DFT results

C1 Hf1 N2 Nb3 (#44), (100) facet, 11.0 Å film / GGA-PBEsol / surface formation energy 2.0 J/m^2
AgTl2CrCl6 (C2/m), (010) surface, 13.8 Å film / mBEEF / ionization energy 7.2 eV
TiMnAl2 (P4/mmm), neutral Al-on-Mn antisite, 32-atom cell / r2SCAN meta-GGA / density of states within about 0.4 eV of the Fermi energy 0.632 states/eV per atom / spin polarisation of the electronic states near the Fermi level -21.56 % / net magnetic moment of the simulation cell (spin only) 21.45 Bohr magnetons / maximum local spin moment 3.203 Bohr magnetons
La6 Mg1 Sn1 (#123) / MS0 / cell volume per atom 32 Å3/atom
As1 Sb2 Te2 (#12) / r2SCAN+D3(BJ) / density 6.274 g/cc / average nearest-neighbor distance ⟨dNN⟩ 2.722 angstrom / cell length a 11.81 angstrom / lattice parameter b 4.173 angstrom / c 13.57 angstrom / lattice angle β of the conventional cell 114.7 degrees
Mn1 O8 V3 (#5), neutral O vacancy defect (site 1 of 4), 24-atom cell / GGA-PBEsol (remark: not the ground state) / density of states within about 0.4 eV of the Fermi energy 0.393 states/eV per atom / spin polarisation of the electronic states near the Fermi level 15.67 % / net magnetic moment of the simulation cell (spin only) 11.81 Bohr magnetons / maximum local spin moment 3.802 Bohr magnetons
Co1 Ge4 Hf1 Pd5 (#38) / PET-OMat-S (machine-learned potential) / Debye temperature (elastic) 260.9 K
C2 Cr4 P1 Zn1 (#187) / GGA-PBEsol (remark: without LO-TO splitting) / maximum zone-center phonon frequency (no LO-TO splitting) 699 cm^-1
NaCl-type InAs, (110) facet, 16.0 Å film / vdW-DF-cx / density of states within about 0.2 eV of the Fermi energy 0.605 states/eV per atom
Cu1 H2 O5 Se1 (#2), substitutional P on the O site (site 5 of 5), 1 in 20 / GGA-PBEsol (remark: doubtful: the moment doesn't fit the electron count, so bands are partly filled on this k-mesh) / net magnetic moment of the simulation cell (spin only) 3.667 Bohr magnetons / maximum local spin moment 0.629 Bohr magnetons
Nb2C (P-3m1), Sn substituting for Nb, 1 in 18 / r2SCAN+D3(BJ) / density of states within about 0.4 eV of the Fermi energy 0.380 states/eV per atom
Co3 Cu1 Ge4 Y2 (#115), neutral Co vacancy defect (5-fold site), 30-atom cell, from the pure elements / SevenNet-l3i5 (machine-learned potential) / defect formation enthalpy ΔHf 0.1 eV
Ba3 O5 Si1 (#140), substitutional Sc on the Ba site (10-fold site), 1 in 12 / r2SCAN+D3(BJ)-ATM / net magnetic moment of the simulation cell (spin only) 1 Bohr magnetons / maximum local spin moment 0.074 Bohr magnetons
Sc6Ge2PTe3 (C2/m) / r2SCAN meta-GGA / density of states within about 0.4 eV of the Fermi energy 0.271 states/eV per atom
La2 O7 Sn2 (#227), substitutional Fe on the Sn site, 1 in 8 / evGW@r2SCAN / calculated largest spacing between adjacent energy levels near the Fermi level 2.877 eV / calculated energy of the lowest unoccupied state relative to the highest occupied state 2.877 eV; vs measured: undoped La2 O7 Sn2 (cubic, Fd-3m): optical gap = 3.93 eV (hydrothermal powder, 13 nm crystallites, from absorption edge, UV-vis diffuse reflectance)
Ag1 Fe2 Pd6 (#12), (100) facet, 8.1 Å film / DFT-LDA / WF 4.8 eV
Y6ZnSe5 (C2/m) / DFT-LDA / density of states within about 0.4 eV of the Fermi energy 0.400 states/eV per atom
cotunnite-type MnF2 (Pnma), (001) surface, 13.7 Å film / r2SCAN+rVV10 (remark: not the ground state; doubtful: the cells may differ in a second way, such as a distortion that only some of them made, so their differences needn't come from the stated change) / calculated band gap 2.3 eV; vs measured: bulk MnF2 (phase not stated): band gap = 9.9 eV (polymorph uncertain)
Ni2AgAl3 (P4/mmm) / GGA-PBEsol / bulk elastic modulus 144 GPa
Pt1 Ru2 Ti3 (#123) / PET-OMat-S (machine-learned potential) / Voigt–Reuss–Hill shear modulus 57.60 GPa / VRH Young's modulus 157.4 GPa / second-order elastic constant C11 274.9 GPa / second-order elastic constant C12 140.8 GPa / second-order elastic constant C13 176.8 GPa / second-order elastic constant C33 227.0 GPa
Ca1 Hf1 La2 O6 (#146), substitutional vanadium on the Hf site, 1 in 4 / WC (remark: doubtful: it includes the strain energy of another functional's geometry) / substitution energy 3.6 eV
La2Pt3InGe4 (P-4m2), neutral Ge vacancy (site 1 of 3), 30-atom cell, from the pure elements / SG4 (remark: doubtful: it includes the strain energy of another functional's geometry) / defect formation enthalpy ΔHf 2.2 eV
Nb1 O3 Sr1 (#62), (100) facet, 5.7 Å film / HSE06 hybrid DFT (remark: doubtful) / density of states within about 0.2 eV of the Fermi energy 0.296 states/eV per atom
Ga2 Pd7 Sc1 (#139) / GGA-PBEsol / density of states within about 0.2 eV of the Fermi energy 0.193 states/eV per atom / Voigt–Reuss–Hill shear modulus 50.99 GPa / VRH Young's modulus 138.2 GPa / second-order elastic constant C11 213.4 GPa / second-order elastic constant C12 128.3 GPa / second-order elastic constant C13 136.4 GPa